## tetragonal LiAgMoO4 [I-4]
GGA-PBEsol results
elastic stiffness constant C33: 60.71 GPa
elastic stiffness constant C44: 13.53 GPa
VRH Poisson's ratio: 0.380
longitudinal sound speed in the polycrystalline material: 3.512 km s⁻¹
vt (polycrystal): 1.544 km s⁻¹
Debye temperature from elastic wave velocities: 208.5 K

## tetragonal ZrInZn2 [P4/mmm]
GGA-PBEsol results
elastic stiffness constant C33: 162.0 GPa
elastic stiffness constant C44: 71.72 GPa
directionally averaged bare plasma frequency: 4.649 eV
ħω_p,ab: 4.516 eV
Drude ħω_p (c-axis component): 4.903 eV
direction-averaged ρλ: 16.35 10⁻¹⁶ Ω m²

## RhNi3Zn4 [P4/mmm]
GGA-PBEsol results
elastic stiffness constant C33: 220.4 GPa
elastic stiffness constant C44: 121.3 GPa
VRH Poisson's ratio: 0.334
longitudinal sound speed in the polycrystalline material: 5.345 km s⁻¹
vt (polycrystal): 2.667 km s⁻¹
Debye temperature from elastic wave velocities: 389.9 K

## IrCu2 [P-62m]
GGA-PBEsol results
elastic stiffness constant C33: 432.4 GPa
elastic stiffness constant C44: 12.02 GPa
VRH Poisson's ratio: 0.426

## tetragonal BaIr2BAs [I4mm]
GGA-PBEsol results
elastic stiffness constant C33: 113.4 GPa
elastic stiffness constant C44: 42.84 GPa
directionally averaged bare plasma frequency: 2.685 eV
ħω_p,ab: 2.580 eV
Drude ħω_p (c-axis component): 2.884 eV
direction-averaged ρλ: 30.82 10⁻¹⁶ Ω m²

## SrRhP [P63/mmc]
GGA-PBEsol results
elastic stiffness constant C33: 108.9 GPa
elastic stiffness constant C44: 31.26 GPa
directionally averaged bare plasma frequency: 5.513 eV
ħω_p,ab: 6.658 eV
Drude ħω_p (c-axis component): 1.586 eV
direction-averaged ρλ: 8.976 10⁻¹⁶ Ω m²

## tetragonal NbPt4 [I4/m]
HSE06 hybrid DFT results
elastic stiffness constant C33: 375.6 GPa
elastic stiffness constant C44: 122.6 GPa
VRH Poisson's ratio: 0.345
longitudinal sound speed in the polycrystalline material: 4.605 km s⁻¹
vt (polycrystal): 2.241 km s⁻¹
Debye temperature from elastic wave velocities: 300.9 K

## Hf5Au [P4/mmm]
GGA-PBEsol results
elastic stiffness constant C33: 161.9 GPa
elastic stiffness constant C44: 77.15 GPa
VRH Poisson's ratio: 0.303
longitudinal sound speed in the polycrystalline material: 3.636 km s⁻¹
vt (polycrystal): 1.932 km s⁻¹
Debye temperature from elastic wave velocities: 234.3 K

## rhombohedral RbYSSe [R3m]
GGA-PBEsol results
elastic stiffness constant C33: 76.15 GPa
elastic stiffness constant C44: 26.59 GPa
VRH Poisson's ratio: 0.244
longitudinal sound speed in the polycrystalline material: 4.288 km s⁻¹
vt (polycrystal): 2.496 km s⁻¹
Debye temperature from elastic wave velocities: 271.7 K

## tetragonal LaInTe [P4/nmm]
GGA-PBEsol results
elastic stiffness constant C33: 77.52 GPa
elastic stiffness constant C44: 16.17 GPa
VRH Poisson's ratio: 0.299
longitudinal sound speed in the polycrystalline material: 3.477 km s⁻¹
vt (polycrystal): 1.860 km s⁻¹
Debye temperature from elastic wave velocities: 200.1 K

## rhombohedral V3Mo2 [R-3m]
GGA-PBEsol results
elastic stiffness constant C33: 289.3 GPa
elastic stiffness constant C44: 99.78 GPa
VRH Poisson's ratio: 0.351
longitudinal sound speed in the polycrystalline material: 6.328 km s⁻¹
vt (polycrystal): 3.030 km s⁻¹
Debye temperature from elastic wave velocities: 422.7 K

## tetragonal ZrTiCu [P4/mmm]
GGA-PBEsol results
elastic stiffness constant C33: 159.9 GPa
elastic stiffness constant C44: 77.37 GPa
directionally averaged bare plasma frequency: 3.113 eV
ħω_p,ab: 3.353 eV
Drude ħω_p (c-axis component): 2.568 eV
direction-averaged ρλ: 17.97 10⁻¹⁶ Ω m²

## rhombohedral SrMgS2O8 [R-3]
GGA-PBEsol results
elastic stiffness constant C33: 77.57 GPa
elastic stiffness constant C44: 40.43 GPa
VRH Poisson's ratio: 0.241
longitudinal sound speed in the polycrystalline material: 5.541 km s⁻¹
vt (polycrystal): 3.237 km s⁻¹
Debye temperature from elastic wave velocities: 470.7 K

## tetragonal BaLaHf2O6 [P4/mmm]
GGA-PBEsol results
elastic stiffness constant C33: 347.4 GPa
elastic stiffness constant C44: 30.63 GPa
VRH Poisson's ratio: 0.360
longitudinal sound speed in the polycrystalline material: 5.350 km s⁻¹
vt (polycrystal): 2.502 km s⁻¹
Debye temperature from elastic wave velocities: 347.5 K

## hexagonal CaAu2Al [P63/mmc]
HSE06 hybrid DFT results
elastic stiffness constant C33: 57.90 GPa
elastic stiffness constant C44: 35.04 GPa
VRH Poisson's ratio: 0.257
longitudinal sound speed in the polycrystalline material: 3.431 km s⁻¹
vt (polycrystal): 1.962 km s⁻¹
Debye temperature from elastic wave velocities: 235.2 K

## hexagonal Zr3PdCu2Al3 [P-62m]
HSE06 hybrid DFT results
elastic stiffness constant C33: 194.2 GPa
elastic stiffness constant C44: 101.8 GPa
VRH Poisson's ratio: 0.268
longitudinal sound speed in the polycrystalline material: 6.024 km s⁻¹
vt (polycrystal): 3.392 km s⁻¹
Debye temperature from elastic wave velocities: 437.6 K

## Ba2PdCuSb2 [P-6m2]
HSE06 hybrid DFT results
elastic stiffness constant C33: 73.64 GPa
elastic stiffness constant C44: 25.85 GPa
VRH Poisson's ratio: 0.282
longitudinal sound speed in the polycrystalline material: 3.626 km s⁻¹
vt (polycrystal): 1.996 km s⁻¹
Debye temperature from elastic wave velocities: 213.5 K

## hexagonal RbCaCO3F [P-6m2]
DFT-LDA results
elastic stiffness constant C33: 128.9 GPa
elastic stiffness constant C44: 20.11 GPa
VRH Poisson's ratio: 0.304
longitudinal sound speed in the polycrystalline material: 5.553 km s⁻¹
vt (polycrystal): 2.946 km s⁻¹
Debye temperature from elastic wave velocities: 406.9 K

## tetragonal Ca2Ag [I4/mcm]
HSE06 hybrid DFT results
elastic stiffness constant C33: 44.57 GPa
elastic stiffness constant C44: 12.09 GPa
VRH Poisson's ratio: 0.284
longitudinal sound speed in the polycrystalline material: 3.764 km s⁻¹
vt (polycrystal): 2.066 km s⁻¹
Debye temperature from elastic wave velocities: 215.6 K

## NiCu8 [I4/mmm]
GGA-PBEsol results
elastic stiffness constant C33: 218.8 GPa
elastic stiffness constant C44: 104.7 GPa
VRH Poisson's ratio: 0.333
longitudinal sound speed in the polycrystalline material: 5.308 km s⁻¹
vt (polycrystal): 2.655 km s⁻¹
Debye temperature from elastic wave velocities: 396.5 K

## rhombohedral Sr2Au3Ge [R-3m]
HSEsol results
elastic stiffness constant C33: 104.5 GPa
elastic stiffness constant C44: 22.42 GPa
VRH Poisson's ratio: 0.345
longitudinal sound speed in the polycrystalline material: 3.213 km s⁻¹
vt (polycrystal): 1.565 km s⁻¹
Debye temperature from elastic wave velocities: 186.7 K

## tetragonal In2Al2PAs3 [P-4m2]
GGA-PBEsol results
elastic stiffness constant C33: 95.57 GPa
elastic stiffness constant C44: 44.59 GPa
VRH Poisson's ratio: 0.281
Vickers hardness (empirical model): 5.144 GPa
longitudinal sound speed in the polycrystalline material: 4.977 km s⁻¹
vt (polycrystal): 2.745 km s⁻¹

## MoTaNbC3 [P-3m1]
GGA-PBEsol results
elastic stiffness constant C33: 557.9 GPa
elastic stiffness constant C44: 259.4 GPa
VRH Poisson's ratio: 0.244
longitudinal sound speed in the polycrystalline material: 7.687 km s⁻¹
vt (polycrystal): 4.475 km s⁻¹
Debye temperature from elastic wave velocities: 670.8 K

## tetragonal BaSrCa2Zn [P4/mmm]
GGA-PBEsol results
elastic stiffness constant C33: 32.05 GPa
elastic stiffness constant C44: 7.33 GPa
directionally averaged bare plasma frequency: 2.554 eV
ħω_p,ab: 2.549 eV
Drude ħω_p (c-axis component): 2.565 eV
direction-averaged ρλ: 21.17 10⁻¹⁶ Ω m²